{"compound": "OH-covered a-Ta2O5 with 4.7 OH nm⁻²", "system": "reaction O-H* + O-Ta(NtBu)(NEt2)2* → (O)2Ta(NtBu)(NEt2)* + HNEt2 (later ligand exchange; following O-H* + Ta(NtBu)(NEt2)3 → O-Ta(NtBu)(NEt2)2* + HNEt2; the grafted Ta is bonded to one O of the surface), periodic surface cell, 1.27 nm²", "method": "r2SCAN+rVV10", "remark": "one patch of a glass that a learned potential made; other bonds change too; the starting surface has a lower form", "zero-point correction to the activation barrier [eV]": -0.09}
{"compound": "bare germanium (001) wafer surface, 2×1 reconstructed", "system": "reaction P (second layer) + Ge (top layer) → P (top layer) + Ge (second layer) (direct exchange between the top two layers; the two bonded atoms swap places directly, with no adatom or vacancy to help), periodic surface cell, 2.56 nm²", "method": "r2SCAN+rVV10", "remark": "its electronic state is in doubt; the reference surface relaxed to a lower form", "zero-point correction to the activation barrier [eV]": -0.03}
{"compound": "otherwise clean Ge0.875Sn0.125(001)-(2×1) coherently strained to Ge (−1.9% strain)", "system": "reaction Cl* + H* → HCl(g) (recombinative desorption) at neighbouring atoms of two dimers in one row (Ge-Cl and Ge-H), periodic surface cell, 2.56 nm²", "method": "r2SCAN+rVV10", "remark": "one random arrangement of the alloy; the saddle may be that of another motion", "zero-point correction to the activation barrier [eV]": -0.03}
{"compound": "clean (11-20) surface of GaN", "system": "reaction PH3(g) → PH2* + H* (dissociative adsorption; PH2 goes to the Ga atom and H to the N atom) at two bonded surface atoms (bare Ga and bare N), slab area 1.14 nm² per cell", "method": "r2SCAN+rVV10", "ΔZPE (adsorbed reactants → transition state) [eV]": -0.11, "zero-point energy correction to the transition-state energy relative to the separated reactants [eV]": -0.02, "ΔE_ZPE for reactant adsorption before reaction [eV]": 0.09, "ΔZPE of reaction from the separated reactants to the product [eV]": 0.13}
{"compound": "hydroxylated α-Al2O3(0001) surface bearing 15.3 bridging OH per nm²", "system": "reaction O-Ta(NMe2)4* + H2O → O-Ta(NMe2)3(OH)* + HNMe2 (co-reactant's ligand exchange; following O-H* + Ta(NMe2)5 → O-Ta(NMe2)4* + HNMe2; the grafted Ta is bonded to one O of the surface), slab area 1.37 nm² per cell", "method": "r2SCAN+rVV10", "ΔZPE (adsorbed reactants → transition state) [eV]": -0.04, "zero-point energy correction to the transition-state energy relative to the separated reactants [eV]": 0.05, "ΔE_ZPE for reactant adsorption before reaction [eV]": 0.09, "ΔZPE (separated reactants → separated products) [eV]": 0.08}
{"compound": "otherwise H-covered diamond(001)-2×1", "system": "reaction H(g) + CH3* → CH4(g) (abstraction by a radical) at a surface C atom, a neighbouring C bears H, 1.01 nm² cell", "method": "r2SCAN+rVV10", "zero-point vibrational energy (ZPVE) correction to the barrier height, measured from the adsorbed state [eV]": 0.04, "zero-point energy correction to the transition-state energy relative to the separated reactants [eV]": 0.05, "ΔE_ZPE of adsorption, prior to reaction [eV]": 0.01, "ΔZPE of reaction (separated reactants → separated products) [eV]": 0.13}
{"compound": "OH-terminated α-cristobalite SiO2(101) with 4.9 OH nm⁻² as single silanols", "system": "reaction Al-O-H* + ZrCl4 → Al-O-ZrCl3* + HCl (next cycle's ligand exchange; following O-H* + AlMe3 → O-AlMe2* + CH4 and then O-AlMe2* + H2O → O-AlMe(OH)* + CH4 and then O-AlMe(OH)* + H2O → O-Al(OH)2* + CH4; the grafted Al is bonded to one O and one OH of the surface), slab area 1.63 nm² per cell", "method": "r2SCAN+rVV10", "remark": "the starting surface has a lower form", "ΔZPE (adsorbed reactants → transition state) [eV]": -0.13, "zero-point energy correction to the transition-state energy relative to the separated reactants [eV]": -0.07, "ΔE_ZPE for reactant adsorption before reaction [eV]": 0.05, "ΔZPE (separated reactants → separated products) [eV]": -0.09}
{"compound": "amorphous Si3N4 with 4.3 F and 4.3 NH per nm²", "system": "etch step (*N)3SiF + Cl(g) → (*N)2SiClF + *N• (Cl• breaking the Si-N back bond, from the Si side), at a site with one Si that starts bonded to F at 1.58, N at 1.73, N at 1.77 and N at 1.80 Å, whose 1.80 Å bond breaks, 1.16 nm² cell", "method": "r2SCAN+rVV10", "remark": "one patch of a glass that a learned potential made; one site of one small amorphous model; the surface is metastable, as it has a lower form", "ZPE correction to Ea (adsorbed state → TS) [eV]": -0.05}
{"compound": "fluorinated wz-ZnO(10-10), 11.9 F nm⁻²", "system": "ligand transfer F* + Al(CH3)2(OCH3) → OCH3* + AlF(CH3)2, which hands OCH3 to a top Zn atom (originally bonded to 4 F and 1 O), 1.34 nm^2 surface supercell", "method": "r2SCAN+rVV10", "remark": "the surface is metastable, as it has a lower form", "ΔZPE of activation from the adsorbed state [eV]": -0.02, "zero-point energy correction to the transition-state energy, relative to the separated reactants [eV]": -0.01, "zero-point vibrational energy correction to the adsorption energy before reaction [eV]": 0.01}
{"compound": "hydroxylated anatase TiO2(001) (4.7 terminal OH nm⁻²)", "system": "reaction O-H* + Ti(C5Me5)(OMe)3 → O-Ti(C5Me5)(OMe)2* + MeOH (first ligand exchange), periodic surface cell, 1.28 nm²", "method": "r2SCAN+rVV10", "zero-point vibrational energy (ZPVE) correction to the barrier height, measured from the adsorbed state [eV]": -0.05, "zero-point energy correction to the transition-state energy relative to the separated reactants [eV]": -0.03, "ΔE_ZPE of adsorption, prior to reaction [eV]": 0.01, "ΔZPE of reaction (separated reactants → separated products) [eV]": -0.01}
{"compound": "clean AlAs(001)-c(4×4)β", "system": "reaction SiH4(g) → SiH3* + H* (dissociative adsorption) at the two atoms of one dimer (bare As and bare As), the dimer is the middle one of its block, 1.28 nm² cell", "method": "r2SCAN+rVV10", "ΔZPE (adsorbed reactants → transition state) [eV]": -0.07, "zero-point energy correction to the transition-state energy relative to the separated reactants [eV]": -0.05, "ΔE_ZPE for reactant adsorption before reaction [eV]": 0.03}
{"compound": "bare InP(110) surface", "system": "reaction Ga(C2H5)3(g) → Ga(C2H5)2* + C2H5* (dissociative adsorption; Ga(C2H5)2 goes to the P atom and C2H5 to the In atom) at two top atoms that face each other across a trough (bare In and bare P), periodic surface cell, 1.47 nm²", "method": "r2SCAN+rVV10", "zero-point vibrational energy (ZPVE) correction to the barrier height, measured from the adsorbed state [eV]": -0.03, "zero-point energy correction to the transition-state energy relative to the separated reactants [eV]": -0.03, "ΔE_ZPE of adsorption, prior to reaction [eV]": 0.00, "ΔZPE of reaction (separated reactants → product) [eV]": 0.00}